Simulation summary

## tetragonal TiRhPtSn intermetallic (space group I-4m2)
r²SCAN results
mean spins with what they induce (Ti): 0.57 μB
mean spins with what they induce (Rh): 0.32 μB

## tetragonal Sc3Ga2 intermetallic (space group I4/mcm)
r²SCAN results
net magnetic moment: 0.05 μB/atom

## tetragonal Mg14AgSn intermetallic (space group P4/mmm)
r²SCAN results
bulk modulus: 43 GPa

## LaNiZn2Al (space group Imm2)
r²SCAN results
interband ε2 (0.5 eV): 99
interband ε2 (0.75 eV): 61
interband ε2 (1 eV): 33
interband ε2 (1.25 eV): 23
interband ε2 (1.5 eV): 15
interband ε2 (2 eV): 13

## monoclinic rubidium uranium plutonium telluride (Rb3UPu2Te6) (space group C2/m)
r2SCAN+rVV10 results
electrons per atom (filled shells, Pu 5f): 5.4
band centre from the valence band top (filled shells, Pu 5f): -1.09 eV
electrons per atom (filled shells, Te 5s): 1.7
band centre from the valence band top (filled shells, Te 5s): -10.77 eV
electrons per atom (filled shells, Te 5p): 4.7
band centre from the valence band top (filled shells, Te 5p): -2.42 eV

## tetragonal magnesium zirconium rhodium boride (MgZr2Rh5B2) (space group P4/mbm)
r²SCAN results
quadrupole coupling size (Zr): 13.9 MHz
highest NQR line (Zr): 3.83 MHz
field gradient Vzz (B): -0.31 ×10²¹ V/m²
field gradient's asymmetry (B): 0.81
quadrupole coupling size (B): 0.301 MHz
highest NQR line (B): 0.166 MHz

## orthorhombic Y2Mg3Ag9 intermetallic (space group C222)
r²SCAN results
permittivity at 633 nm (ε1): -14
permittivity at 633 nm (ε2): 10

## monoclinic Sc3Co2Ga4 intermetallic (space group C2/m)
r²SCAN results
states at the Fermi level: 0.54 per eV per atom